First-principles data

Compound & Symmetry & Case & Functional & Remark & Result \\
\hline
SrTiF$_{6}$ & Fm-3m & Bi atom occupying a Ti lattice site (Bi$_{\mathrm{Ti}}$), 1 of 4 replaced & r²SCAN & - & mean distance between the dopant and its 6 nearest neighbours 2.136 Å; relative variation of the volume per atom -15.82 % \\
TaN & P-62m & Cr substituting for Ta (6-fold site), 5.56% Cr & r²SCAN & doubtful: the cells may differ in a second way, such as a distortion that only some of them made, so their differences needn't come from the stated change & mean distance between the dopant and its 6 nearest neighbours 2.180 Å \\
Sc7AlN8 & P2/m & As substituting for N (site 3 of 4), 1 in 16 & r²SCAN & doubtful: a reported test of magnetic order or of stability may not show what is said of it & mean distance between the dopant and its 6 nearest neighbours 2.473 Å; relative variation of the volume per atom 7.269 % \\
Ti$_{4}$AlN$_{3}$ MAX phase & - & Ni atom occupying a Ti lattice site (Ni$_{\mathrm{Ti}}$) (6-fold site), x_Ni = 4.17% & r²SCAN & doubtful: the result may have an error that comes from the set-up or the analysis & mean distance between the dopant and its 6 nearest neighbours 2.233 Å \\
wolframite InNbO$_{4}$ & - & Ag atom occupying an In lattice site (Ag$_{\mathrm{In}}$), x_Ag = 12.5% & HSE & doubtful: the cells may differ in a second way, such as a distortion that only some of them made, so their differences needn't come from the stated change & mean distance between the dopant and its 6 nearest neighbours 2.182 Å \\
IrBi2O6 & Pc, No. 7 & substitutional tin impurity at the bismuth site (Sn_Bi) (site 2 of 2), x_Sn = 12.5% & r²SCAN & - & mean distance between the dopant and its 6 nearest neighbours 2.085 Å \\
Pb$_{5}$SnS$_{5}$Te & P3m1 & Al atom occupying a Sn lattice site (Al$_{\mathrm{Sn}}$), 1 of 4 replaced & r2SCAN+rVV10 & - & mean distance between the dopant and its 6 nearest neighbours 2.996 Å; relative variation of the volume per atom -0.775 % \\
CaMnF$_{6}$ & Fm-3m & Ga atom occupying a Mn lattice site (Ga$_{\mathrm{Mn}}$), 1 of 4 replaced & r²SCAN & doubtful: two programs disagree under PBEsol & mean distance between the dopant and its 6 nearest neighbours 1.882 Å \\
CaInGaF$_{6}$ & P312 & Mg atom occupying an In lattice site (Mg$_{\mathrm{In}}$), x_Mg = 25% & GGA-PBEsol & - & mean distance between the dopant and its 6 nearest neighbours 2.053 Å; relative variation of the volume per atom -6.137 % \\
Mg2SiO4 & Fd-3m & Te substituting for Mg, 1 in 8 & HSE & - & mean distance between the dopant and its 6 nearest neighbours 2.407 Å; relative variation of the volume per atom 13.75 % \\
Pd$_{2}$In$_{3}$ & P-3m1 & Pb atom occupying an In lattice site (Pb$_{\mathrm{In}}$) (6-fold site), x_Pb = 5.56% & r²SCAN & - & mean distance between the dopant and its 6 nearest neighbours 2.816 Å; relative variation of the volume per atom 1.001 % \\
PbSn$_{2}$HgTe$_{4}$ & Pmmm & Au atom occupying a Sn lattice site (Au$_{\mathrm{Sn}}$), 1 of 8 replaced & r²SCAN & doubtful: the cells may differ in a second way, such as a distortion that only some of them made, so their differences needn't come from the stated change & mean distance between the dopant and its 6 nearest neighbours 3.081 Å \\
cubic O2Zn & - & B replacing Zn, substituted fraction x = 1/8 & HSE & - & mean distance between the dopant and its 6 nearest neighbours 1.840 Å; relative variation of the volume per atom -0.878 % \\
Ag$_{3}$PSe$_{4}$ & Pmn2$_{1}$ & Sn atom occupying an Ag lattice site (Sn$_{\mathrm{Ag}}$) (site 1 of 2), x_Sn = 16.7% & r²SCAN & - & mean distance between the dopant and its 6 nearest neighbours 3.061 Å; relative variation of the volume per atom 2.546 % \\
LiO$_{8}$ & P-1 & K atom occupying a Li lattice site (K$_{\mathrm{Li}}$), 1 of 4 replaced & r2SCAN+D3(BJ) & - & mean distance between the dopant and its 6 nearest neighbours 2.731 Å; relative variation of the volume per atom 13.42 % \\
ferroelectric LiNbO$_{3}$ & R3c & Cu atom occupying a Li lattice site (Cu$_{\mathrm{Li}}$), 1 of 8 replaced & r²SCAN & doubtful: a label or description may not fit the structure that was computed & mean distance between the dopant and its 6 nearest neighbours 2.386 Å \\
GeBiTe$_{3}$ & P-1 & Ga atom occupying a Ge lattice site (Ga$_{\mathrm{Ge}}$), 1 of 6 replaced & GGA-PBEsol & doubtful: the cells may differ in a second way, such as a distortion that only some of them made, so their differences needn't come from the stated change & mean distance between the dopant and its 6 nearest neighbours 3.006 Å \\
Li$_{3}$NbO$_{4}$ & I-43m & Ag atom occupying a Li lattice site (Ag$_{\mathrm{Li}}$), 1 of 12 replaced & HSE & - & mean distance between the dopant and its 6 nearest neighbours 2.400 Å; relative variation of the volume per atom 6.635 % \\
1T-NbTe$_{2}$ & - & Bi atom occupying a Nb lattice site (Bi$_{\mathrm{Nb}}$), x_Bi = 11.1% & r2SCAN+D3(BJ) & - & mean distance between the dopant and its 6 nearest neighbours 2.967 Å \\
ilmenite NiTiO$_{3}$ & R-3 & Rh atom occupying a Ni lattice site (Rh$_{\mathrm{Ni}}$), 1 of 8 replaced & r²SCAN & not the ground state; doubtful & mean distance between the dopant and its 6 nearest neighbours 2.081 Å \\
Ta$_{4}$VC$_{5}$ & I4/mmm & N atom occupying a C lattice site (N$_{\mathrm{C}}$) (next to 6 Ta), 1 of 25 replaced & r²SCAN & doubtful: the cells may differ in a second way, such as a distortion that only some of them made, so their differences needn't come from the stated change & mean distance between the dopant and its 6 nearest neighbours 2.290 Å \\
Ta$_{4}$WTiC$_{6}$ & P3m1 & Nb atom occupying a Ta lattice site (Nb$_{\mathrm{Ta}}$) (site 2 of 4), 1 of 16 replaced & r²SCAN & - & mean distance between the dopant and its 6 nearest neighbours 2.232 Å \\
Nb2Mo6CN7 & P3m1 & P substituting for N (site 6 of 7), 3.57% P & r²SCAN & - & mean distance between the dopant and its 6 nearest neighbours 2.350 Å \\
K$_{2}$UO$_{4}$ & I4/mmm & vanadium atom occupying a U lattice site, 1 of 5 replaced & GGA-PBEsol & doubtful: a label or description may not fit the structure that was computed & mean distance between the dopant and its 6 nearest neighbours 2.158 Å \\
KCr4O8 & I4/m & Fe substituting for Cr, 12.5% Fe & r²SCAN & doubtful: the run may have ended in a false, metastable or unconverged electronic or spin state & mean distance between the dopant and its 6 nearest neighbours 1.896 Å; relative variation of the volume per atom -0.703 % \\
HgAs$_{2}$ & P-3m1 & Al atom occupying a Hg lattice site (Al$_{\mathrm{Hg}}$), x_Al = 11.1% & GGA-PBEsol & - & mean distance between the dopant and its 6 nearest neighbours 2.767 Å; relative variation of the volume per atom 8.059 % \\
Pd2TlSe3 & P-3m1 & Ir substituting for Pd (6-fold site), 1 in 12 & r²SCAN & - & mean distance between the dopant and its 6 nearest neighbours 2.506 Å \\
rhombohedral BiAlO$_{3}$ & R3c & Cu atom occupying a Bi lattice site (Cu$_{\mathrm{Bi}}$), 1 of 8 replaced & HSE & doubtful: the result may have an error that comes from the set-up or the analysis & mean distance between the dopant and its 6 nearest neighbours 2.191 Å \\
MgSn$_{4}$Se$_{5}$ & C2/m & Bi atom occupying a Sn lattice site (Bi$_{\mathrm{Sn}}$) (site 2 of 2), 1 of 12 replaced & r²SCAN & doubtful: a reported test of magnetic order or of stability may not show what is said of it & mean distance between the dopant and its 6 nearest neighbours 2.990 Å \\
B-type Sc$_{2}$O$_{3}$ & C2/m & Au atom occupying a Sc lattice site (Au$_{\mathrm{Sc}}$) (site 2 of 3), 1 of 12 replaced & HSE & doubtful: the result may have an error that comes from the set-up or the analysis & mean distance between the dopant and its 6 nearest neighbours 2.267 Å \\
Sr$_{3}$Lu$_{4}$O$_{9}$ & R3 & Zr atom occupying a Lu lattice site (Zr$_{\mathrm{Lu}}$) (site 3 of 4), 1 of 8 replaced & HSE & - & mean distance between the dopant and its 6 nearest neighbours 2.134 Å; relative variation of the volume per atom -0.603 % \\
TaNbMo$_{2}$P$_{4}$ & P3m1 & Cl atom occupying a P lattice site (Cl$_{\mathrm{P}}$) (site 3 of 8), x_Cl = 12.5% & r²SCAN & - & mean distance between the dopant and its 6 nearest neighbours 2.909 Å; relative variation of the volume per atom 6.648 % \\